First-principles data

formula, case, functional, electron affinity [eV]
BiSb3Se2Te4, freestanding sheet, PBE+rVV10L, 4.52